| Formula | Space group | System | Functional | Remark | Result |
|---|---|---|---|---|---|
| F$_6$Rb$_3$Sb | R3, no. 146 | -2% (0001) biaxial strain | PBEsol | - | theoretical smallest direct gap 4.260 eV |
| C$_2$GeSeTi$_4$ | P$\bar{6}$m2, no. 187 | - | r2SCAN | - | density of states within about 0.2 eV of the Fermi level 0.401 states/eV per atom |
| O$_3$RuTi | R$\bar{3}$m, no. 166 | - | AM05+U+SOC | - | magnetic moment 0.00 μB/atom |
| In4GaSb2As3 | Cm | - | r2SCAN | - | formation energy -0.32 eV/atom |
| W5AlN6 | P3m1 | - | TASK | - | density of states within about 0.4 eV of the Fermi level 0.515 states/eV per atom |
| Al$_4$Ta$_2$Zr | I4/mmm, no. 139 | - | r2SCAN | doubtful: two programs disagree under PBEsol | extinction coefficient at 589 nm 2.981 |
| AgPbSeF | P4/nmm | +2% biaxial strain in the (001) plane | r2SCAN+rVV10 | - | electron effective mass 0.80 m_e |
| Sn$_2$TaZr$_3$ | P$\bar{3}$m1, no. 164 | - | PET-OMAD-S (machine-learned potential) | - | elastic constant C44 23.40 GPa; Poisson's ratio (Hill average) 0.375; longitudinal speed of sound in a polycrystal 4.229 km/s; transverse speed of sound in a polycrystal 1.891 km/s; elastic Debye temperature 231.6 K |